Simulation summary

ordered GeSe$_{0.75}$S$_{0.25}$ (#2), Mo dopant on a Ge site (Mo$_{Ge}$), chemically ordered alloy, 2i lattice site, coordination shell of 1 S and 2 Se with mean radius 2.53 Å by r2SCAN+rVV10 → distance from the Mo atom to its nearest neighbour, S (charge +1) 2.44 Å, displacement of the Mo atom from the lattice site (charge +1) 0.77 Å, distance from the Mo atom to its nearest neighbour, S (charge 0) 2.46 Å, displacement of the Mo atom from the lattice site (charge 0) 0.83 Å, distance from the Mo atom to its nearest neighbour, S (charge -1) 2.48 Å, displacement of the Mo atom from the lattice site (charge -1) 0.89 Å